Simulation summary

## I adatom on N(CH3)2-precovered, Si-terminated NbSi2(10-12) (3.9 N(CH3)2 per nm²), 1.53 nm² of surface per periodic cell
rev-vdW-DF2 results
net Bader charge of the adsorbate: -0.41 e
adsorption-induced work function change: 0.08 eV
top harmonic vibrational frequency of the adsorbed species: 105 cm⁻¹

## reaction of TaHCl4 with H2 to form TaH2Cl3 and HCl in the gas phase
transition-state theory with Eckart tunneling on PBE0-D3(BJ)//ωB97X-D3(BJ) results
remark: the same calculation in ωB97M-V missed its lab check on rates
log10(k_∞/cm³ molecule⁻¹ s⁻¹) at 100 °C: -29.9
log10(k_∞/cm³ molecule⁻¹ s⁻¹) at 200 °C: -26.0
log10(k_∞/cm³ molecule⁻¹ s⁻¹) at 300 °C: -23.5
log10(k_∞/cm³ molecule⁻¹ s⁻¹) at 400 °C: -21.7

## gas-phase dissociative electron attachment e⁻ + AsMe2(NEtMe) → AsMe(NEtMe) + CH3⁻
ωB97M-V//ωB97X-D3(BJ) results
remark: not checked against measurements
0 K thermochemical limit for the reaction: 2.56 eV

## substitutional F at the O site in low-density amorphous InGaZnO4 (ρ = 5.53 g/cm³)
HSE06 (relaxed in HSE06) results
remark: a learned potential made the glass; not checked against measurements; some of the neutral vacancies are shallow in r2SCAN, and may ionise in a larger cell
standard deviation over sites of the Fermi level, counted upwards from the conduction band minimum, at which the ion takes two electrons and parts into a neutral O vacancy and a distant ion (charge +1): 0.19 eV

## alpha-quartz GeO2 (P3121), vacancy of Ge next to interstitial H, charge 0, spin 1/2, about C1 symmetry, nucleus: O with 2 Ge at 1.74 to 1.75 Å, 2.9 Å from the atom with the most spin
hybrid DFT (HSE06) results
principal component of A(¹⁷O) with the smallest absolute value: -5.52 MHz
¹⁷O HFC principal value A_ii (second largest in magnitude): -5.54 MHz
principal component of A(¹⁷O) with the largest absolute value: -13.1 MHz
core correction A_1c to the ¹⁷O Fermi-contact hyperfine coupling: 1.72 MHz

## wurtzite gallium nitride, phosphorus–iron defect pair (P(N)–Fe(Ga)), charge +1, spin 2, about C3v symmetry, nucleus: Ga with 4 N at 1.94 to 1.99 Å, 4.76 Å from the atom with the most spin
hybrid DFT (HSE06) results
remark: may be spin-contaminated
⁶⁹Ga nuclear quadrupole coupling eQV_zz/h: 11.5 MHz
asymmetry of the EFG tensor: 0.00
net spin within the atom's Voronoi cell: 0.002 electrons
net p-electron spin within the atom's projector augmented-wave sphere: 0.002 electrons

## a-InGaZnO (In:Ga:Zn = 5:1:6), O atom (bonded to 1 In, 1 Ga and 2 Zn; to 1 In and 3 Zn without the defect; 3.43 Å from the defect) at an O vacancy (charge 0; the missing O was bonded to 4 Zn; nearest metals Zn at 1.6 Å, Zn at 1.6 Å, Zn at 1.7 Å, Zn at 2.1 Å and Ga at 3.5 Å)
LAK on r2SCAN geometries results
remark: such values missed their lab check; a learned potential made the glass
¹⁷O QCC (C_Q): 2.34 MHz

## Ga-Zn-O in the amorphous phase (Ga:Zn at. ratio 5:1), O atom (bonded to 3 Ga; 3.41 Å from the defect) at interstitial H (charge -1; as H on metal; nearest metals Ga at 1.5 Å, Zn at 2.1 Å, Ga at 2.5 Å, Ga at 2.8 Å and Ga at 2.9 Å)
DFT (r2SCAN) results
remark: not checked against measurements; a learned potential made the glass; usually not the lowest form at this charge; without the cell's charged background, about 0.2 eV higher per unit of positive charge; with the core hole its sign may differ
O 1s XPS binding energy shift (initial-state approximation) referenced to the mean of all O sites in the defect-free film: -0.25 eV
defect-induced initial-state shift in the O 1s binding energy of the same atom: 0.07 eV

## O vacancy close to the o-Hf0.5Zr0.5O2(100)/a-Al2O3 heterointerface, 0.7 Å into the amorphous Al2O3 from interface 1, at a site bonded to 2 Al + 1 Hf, Fermi level at the VBM of orthorhombic Hf0.5Zr0.5O2, against O2 molecules
DFT (r2SCAN) results
remark: one site in one model; a lower structure may be missing; not checked against measurements
defect formation energy E_f for q = +2: -0.90 eV

## hafnon (hafnium silicate), hydrogen–silicon defect pair (H(i)–Si(Hf)), charge +2, spin 1/2, about C1 symmetry, nucleus: O with 1 Si at 1.61 Å and 2 Hf at 2.11 to 2.26 Å, 2.61 Å from the atom with the most spin
r2SCAN on HSE06 geometries results
remark: in a test radical the isotropic part was over 25% off the all-electron value
a_iso(¹⁷O): -5.51 MHz
uniaxial hyperfine constant b of the oxygen-17 nucleus (A∥ = a + 2b): -10.2 MHz

## aqueous conversion of [Zn(C2H6O7P2)(H2O)4] (octahedral, singlet, ligand bound by 2 phosphoryl O, protonated at alcohol O and phosphoryl O ×2) to [Zn(C2H6O7P2)(H2O)4] (trigonal bipyramidal, singlet, ligand bound by 1 phosphoryl O, protonated at alcohol O and phosphoryl O ×2), ligand, in any protonation state: 1-hydroxyethane-1,1-diphosphonate
ωB97M-V/SMD//B3LYP-D4 with no outer waters results
remark: not checked against measurements
standard free energy change ΔG° at 25 °C: 21.3 kJ/mol

## thermal atomic layer deposition of iridium on the Ir(100) surface from Ir(EtCp)(chd) followed by O3 and then H2, doses: 10 Pa for 2 s then 100 Pa for 10 s then 100 Pa for 10 s, with 5 s purges, chd: 1,3-cyclohexadiene
a mean-field microkinetic model on optB88-vdW//rev-vdW-DF2 (worse than guessing on published processes) results
remark: this model missed its lab check; the model has no sink for the precursor's carbon, so any that stays limits growth; self-limited growth
net Ir atom uptake per ALD cycle at 100 °C: 1.0 atoms/nm²
net Ir atom uptake per ALD cycle at 200 °C: 2.4 atoms/nm²
net Ir atom uptake per ALD cycle at 300 °C: 2.2 atoms/nm²